Computed values

- SrHfF6 in Fm-3m: the RPA on formation and cohesion (on r2SCAN's orbitals) formation energy by the RPA -4.03 eV per atom, cohesive energy by the RPA 5.56 eV per atom
- In3AsS4 in P21/m, NM calculation: r2SCAN+rVV10 energy of formation -0.6 eV per atom
- ZnGaTe2I in C2221: r2SCAN+rVV10 density 5.45 g/cm³, energy above competing phases 2 meV/atom, cohesive energy 2.75 eV/atom
- BiRhO4 in I41md: DFT-HSE06 calculated least direct gap 0.48 eV
- Ga2O3 in Pbcn: DD-RSH-CAM with spin-orbit coupling calculated band gap 5.4 eV [experimental value: Ga2O3 (C2/m): band gap 4.9 eV (direct)]
- CoRuO2(BO3) in P-1: r2SCAN+U net moment 0.0 μB per atom
- GeSiN2S in Pca21: r2SCAN+rVV10 density 3.54 g/cm³, energy above competing phases 137 meV/atom, cohesive energy 4.97 eV/atom
- LiScO2 in I41/amd: DFT-HSE06 calculated least direct gap 5.79 eV
- paramelaconite (Cu4O3): DFT-r2SCAN density 6.06 g/cm³, energy above competing phases 13 meV/atom, cohesive energy 4.09 eV/atom [experimental value: density 6.04 g/cm³ (paramelaconite, tetragonal)]
- Y3RuSb6 in P21/c: r2SCAN+rVV10 volume 27 Å³ per atom
- Sr4Ca4Ti3Ge5O24 (01-1) in P1: DFT-r2SCAN surface energy 1.4 J/m²
- Be4BP (011) in Pnma: DFT-r2SCAN surface energy 1.0 J/m²
- TiW3Si2 in C2/c, compare: mixture: BEEF-vdW formation energy in BEEF-vdW -0.331 eV per atom, spread of the formation energy over BEEF-vdW's ensemble 0.149 eV per atom, spread of the energy above the mixture of its competing phases 15 meV per atom, share of the ensemble in which it lies below the mixture of its competing phases 5 %
- Ag3VO4 in Cmcm: DFT-HSE06 energy of formation -1.1 eV per atom
- LiFe2Ga4 (101) in P4/mmm: DFT-r2SCAN surface energy 1.3 J/m²
- cubic perovskite SrCoO3 in Pm-3m: DFT-r2SCAN energy of formation -1.9 eV per atom
- CuAl3O6 in P-1: DFT-r2SCAN calculated least direct gap 0.82 eV
- ZnTa2O5 in P21/c: DFT-r2SCAN density 8.26 g/cm³, energy above competing phases 68 meV/atom, cohesive energy 6.58 eV/atom, states at Fermi level 0.22 per eV per atom
- Nb4Ge3 in Pbam: DFT-r2SCAN volume 17 Å³ per atom
- CoZr3S6 in Cm: DFT-r2SCAN (remark: the magnetic order is undecided) largest atomic moment 1.39 μB, size of the spin polarisation at Fermi level 93 %
- Hg5GaP2O in P21/c: r2SCAN+rVV10 density 9.94 g/cm³, energy above competing phases 104 meV/atom, cohesive energy 2.23 eV/atom, states at Fermi level 0.12 per eV per atom
- La2MoO6 (11-21) in P-3: DFT-r2SCAN surface energy 0.8 J/m²
- NdAlBi2 in I4/mcm: r2SCAN+rVV10 volume 28 Å³ per atom
- MoMn in Fd-3m: DFT-PBEsol bulk modulus 234 GPa